First-principles data

crystal  method  remark  result
rhombohedral BiAlO₃(11-20) grown on orthorhombic LaGaO₃(001)  r2SCAN+rVV10 with HSE06 band edges  -  valence band offset of BiAlO₃ with respect to LaGaO₃ 0.341 eV; conduction band offset of BiAlO₃ with respect to LaGaO₃ -1.48 eV
P-3m1 MgBr2(0001) on P-3m1 HfS2(0001)  r2SCAN+rVV10 with HSE06 band edges  -  valence band offset of MgBr₂ with respect to HfS₂ -1.07 eV; conduction band offset of MgBr₂ with respect to HfS₂ 2.54 eV
cubic NaCl(100) grown on orthorhombic MgB₇(010)  r2SCAN+rVV10 with HSE06 band edges  -  valence band offset of NaCl with respect to MgB₇ -3.73 eV; conduction band offset of NaCl with respect to MgB₇ 0.799 eV
orthorhombic YF₃(101) grown on tetragonal CaMoO₄(112)  r2SCAN+rVV10 with HSE06 band edges  -  valence band offset of YF₃ with respect to CaMoO₄ -2.23 eV; conduction band offset of YF₃ with respect to CaMoO₄ 3.27 eV
hexagonal AlN(10-10) grown on orthorhombic CaSc₂O₄(101)  r2SCAN+rVV10 with HSE06 band edges  -  valence band offset of AlN with respect to CaSc₂O₄ 1.58 eV; conduction band offset of AlN with respect to CaSc₂O₄ 2.03 eV
orthorhombic LaInO₃(100) grown on orthorhombic GdScO₃(001)  r2SCAN+rVV10 with HSE06 band edges  4f levels left out  valence band offset of LaInO₃ with respect to GdScO₃ -0.160 eV; conduction band offset of LaInO₃ with respect to GdScO₃ -2.09 eV
Fm-3m LiCl(100) on Pnma Sb2S3(100)  r2SCAN+rVV10 with HSE06 band edges  -  valence band offset of LiCl with respect to Sb₂S₃ -2.03 eV; conduction band offset of LiCl with respect to Sb₂S₃ 4.08 eV
cubic KF(100) grown on orthorhombic ZnGeN₂(010)  r2SCAN+rVV10 with HSE06 band edges  -  valence band offset of KF with respect to ZnGeN₂ -4.42 eV; conduction band offset of KF with respect to ZnGeN₂ 0.719 eV